Computed values

Calculations on YMoO3 (space group Pnma) with r2SCAN, with HSE06's ε∞ yield a frequency of the highest optical mode at the Γ point (LO–TO splitting included) of 692 cm-1.